## rhombohedral Hf3ZrNi2Ga6 (space group R3m)
r2SCAN meta-GGA results
electronic DOS in a window of about ±0.4 eV centered on the Fermi energy: 0.680 states/eV per atom
highest zone-center phonon frequency of the computed cell: 300.6 cm⁻¹
mixing energy relative to Hf2NiGa3 and Zr2NiGa3 in the R-3m structure: 0.668 meV per atom

## tetragonal Ta8AlGaGe2 (space group P422)
HSEsol+SOC results
electronic DOS in a window of about ±0.4 eV centered on the Fermi energy: 0.413 states/eV per atom
mixing energy relative to Ta4AlGe and Ta4GaGe in the I422 structure: -0.612 meV per atom

## rhombohedral CuPd3Ni4 (space group R-3m)
r²SCAN+rVV10 results
electronic DOS in a window of about ±0.4 eV centered on the Fermi energy: 0.750 states/eV per atom
spin polarisation in the vicinity of the Fermi level: -58.00 %
max. atomic spin moment ms: 0.943 Bohr magnetons

## Y6BiO12 (space group R-3), -2.4% uniaxial strain along [0001], other dimensions held
r²SCAN-L results
electronic DOS in a window of about ±0.4 eV centered on the Fermi energy: 0.581 states/eV per atom

## hexagonal WP (tungsten monophosphide) (space group P-6m2)
r2SCAN meta-GGA results
electronic DOS in a window of about ±0.4 eV centered on the Fermi energy: 0.374 states/eV per atom
Voigt–Reuss–Hill shear modulus: 155.3 GPa
Hill Young's modulus EH: 387.2 GPa
elastic constant C11: 400.2 GPa
elastic constant C12: 140.6 GPa
elastic constant C13: 172.5 GPa

## tetragonal Pd6Au2Mg3Cd (space group I4mm)
AM05 results
electronic DOS in a window of about ±0.4 eV centered on the Fermi energy: 0.293 states/eV per atom

## Cr3Si-type Mo3Pt
DFT (PBEsol) results
electronic DOS in a window of about ±0.4 eV centered on the Fermi energy: 1.004 states/eV per atom

## monoclinic V2MoTe6 (space group C2/m)
rVV10 results
electronic DOS in a window of about ±0.4 eV centered on the Fermi energy: 0.577 states/eV per atom